Calculated properties

harmonic transition-state theory on r2SCAN+rVV10//rev-vdW-DF2 gives HI(ads) → H(ads) + I(ads) over Mo(110) at 3.6 nm⁻² PF3 precoverage (surface cell area 1.12 nm²) (remark: the same calculation in rev-vdW-DF2 missed its lab check on clean surfaces' barriers; any barrier to entering the layer is left out; the saddle is mainly another motion than the bond's breaking) a log₁₀ of the reaction probability per gas-surface collision at 300 °C, without blocking by the layer of 0.0.
harmonic transition-state theory on r2SCAN+rVV10//rev-vdW-DF2 predicts that the reaction Ru(chd)(CO)3* → Ru(chd)(CO)2* + CO* on Ru(10-15) precovered with 5.9 O per nm² (1.69 nm² cell, chd: 1,3-cyclohexadiene) (remark: the same calculation in rev-vdW-DF2 missed its lab check on clean surfaces' barriers; the layer rearranges into a higher form than its reference, and a lower one may exist; the search may have missed a lower arrangement of the layer; may be too fast, as any rise to the separated fragments isn't counted) has a log₁₀ of the reaction probability per gas-surface collision at 300 °C, without blocking by the layer of 0.0.
harmonic transition-state theory on r2SCAN+rVV10//rev-vdW-DF2 predicts that the surface reaction CH3OH_ads → CH3_ads + OH_ads on Ir(111) with a Cl precoverage of 7.8 × 10¹⁴ atoms/cm² (surface cell area 1.03 nm²) (remark: the same calculation in rev-vdW-DF2 missed its lab check on clean surfaces' barriers; the search may have missed a lower arrangement of the layer; a lower path, on which other bonds change too, may exist) has a log₁₀ of the reaction probability per gas-surface collision at 300 °C, without blocking by the layer of -22.2.
harmonic transition-state theory on r2SCAN+rVV10//rev-vdW-DF2 gives the reaction HCOOH* → COOH* + H* on Rh(211) precovered with 1.7 hfac per nm² (1.78 nm² cell, hfac: hexafluoroacetylacetonate) (remark: the same calculation in rev-vdW-DF2 missed its lab check on clean surfaces' barriers; the layer has a lower arrangement that the search missed; the search may have missed a lower arrangement of the layer; any barrier to entering the layer is left out; the saddle is mainly another motion than the bond's breaking; the slab's lower magnetic state isn't used) a log₁₀ of the reaction probability per gas-surface collision at 300 °C, without blocking by the layer of 0.0.